First-principles data

## tetragonal NbTaLi<sub>2</sub>O<sub>6</sub> (space group P4/m, tetragonal), at 5 GPa
DFT (PBEsol) results
effective mass of electrons: 0.45 m0